Simulation summary

Within r2SCAN+rVV10, a Ti atom (bonded to 4 Cl, and to As of the surface) of intact adsorbed TiCl4 on clean GaAs(110) (coverage 0.74 per nm²) is found to have a minimum Ti–Cl bond length of 2.21 Å, a longest Ti-Cl bond distance of 2.49 Å, a Ti(adsorbate)-As(surface) bond distance of 2.40 Å and a height h above the top non-H atom of the adsorbate-free slab of 1.9 Å.